Computed values

Crystal	System	Functional	Remark	Result
dissociation of adsorbed SiH₂Cl₂ into adsorbed SiHCl₂ and H on the Cl-covered, Si-terminated TaSi₂(10-12) surface (9.2 Cl nm⁻²)	1.53 nm² cell	harmonic transition-state theory on RPBE//rev-vdW-DF2	the surface itself rearranges; the layer rearranges into a lower form than its reference; it may split as it lands; the layer has a lower arrangement that the search missed; the barrier may be too high, as the path starts above the reactants' lowest state; counts from the reactant's rearranged layer; the top may be too high, as its layer is in a higher form than the reactant's; may include a further rebuilding of the surface; the layer is metastable; the reactant is unbound in this method, so this means little	log10(k1/s⁻¹), forward step, T = 200 °C -22.8; log10(k1/s⁻¹), forward step, T = 300 °C -16.8; log10(k1/s⁻¹), forward step, T = 400 °C -12.5
dissociation of adsorbed CH₃CCH into adsorbed CH₃CC and H on Al(CH₃)-precovered Al/Ni-terminated NiAl(110) (5.3 Al(CH₃)/nm²)	0.94 nm² cell	harmonic transition-state theory on r2SCAN+rVV10//rev-vdW-DF2	the same calculation in rev-vdW-DF2 missed its lab check on clean surfaces' barriers; the layer rearranges into a higher form than its reference, and a lower one may exist	log10(k1/s⁻¹), forward step, T = 200 °C -1.1; log10(k1/s⁻¹), forward step, T = 300 °C 1.6; log10(k1/s⁻¹), forward step, T = 400 °C 3.6; base-10 logarithm of the per-site reverse rate constant in s⁻¹ at 300 °C and unit coverages 2.2